Simulation summary

clean NiSi(010) slab (Miller indices referred to the Pnma cell with b shortest), Ge atom (bonded to 4 Cl, and to Si of the surface) of intact adsorbed GeCl4, coverage 0.89 per nm²; RPBE ΔSCF on r2SCAN+rVV10 geometries (remark: its lab check passed, but had no case like this; the thin slab distorts; the surface is metastable, as it has a lower form; partly dissociated, with a bond stretched by over 18%; a 3p hole stands in for the 3d one; at best metastable, as a reacted form is lower); binding energy of the Ge 3d5/2 photoemission line (zero at the Fermi level, calibrated using one measured line) 30.44 eV
pristine (010) facet of β-phase Ga2O3, Ge atom (in GeH3; bonded to 3 H, and to O of the surface) of reacted GeH4 (split into GeH3 (on O) and H (on Ga)), coverage 0.73 per nm²; r2SCAN ΔSCF on r2SCAN+rVV10 geometries (remark: its lab check passed, but had no case like this; the surface is metastable, as it has a lower form; a 3p hole stands in for the 3d one; other products may be lower); Ge 3d5/2 binding energy (referenced to the vacuum level of the adsorbate-free surface, calibrated to one measured line) 36.99 eV
bare Si0.5Ge0.5(100) in the p(2×2) buckled-dimer reconstruction, surface Ge atom (bonded to 2 Si and Ge, and to C of the adsorbate; 0.5 Å below the adsorbate-free surface's top heavy atom) beside intact adsorbed acetylacetone (enol), coverage 0.82 per nm²; HSE06 ΔSCF on r2SCAN+rVV10 geometries (remark: one random arrangement of the alloy; a 3p hole stands in for the 3d one); Ge 3d5/2 binding energy (referenced to the vacuum level of the adsorbate-free surface, calibrated to one measured line) 33.92 eV; Ge 3d5/2 BE shift from the substrate signal -0.02 eV
bare (-111) surface of monoclinic ZrO2, Ge atom (in Cl3Ge; bonded to 3 Cl, and to O of the surface) of reacted GeCl4 (split into Cl3Ge (on O and Zr) and Cl (on Zr)), coverage 0.75 per nm²; r2SCAN ΔSCF on r2SCAN+rVV10 geometries (remark: its lab check passed, but had no case like this; a 3p hole stands in for the 3d one; other products may be lower); Ge 3d5/2 binding energy (referenced to the vacuum level of the adsorbate-free surface, calibrated to one measured line) 38.05 eV
(OH + H)/Ge(100)-(2×1) (one pair per dimer, all OH on one side of the row), surface Ge atom (bonded to 2 O and 3 Ge; 1.6 Å below the adsorbate-free surface's top heavy atom) beside reacted InMe3 (split into C2H6In (on O) and CH3 (on Ge)), coverage 0.78 per nm²; HSE06 ΔSCF on r2SCAN+rVV10 geometries (remark: its lab check passed, but had no case like this; a 3p hole stands in for the 3d one; other products may be lower); Ge 3d5/2 binding energy (referenced to the vacuum level of the adsorbate-free surface, calibrated to one measured line) 34.76 eV; Ge 3d5/2 BE shift from the substrate signal 0.80 eV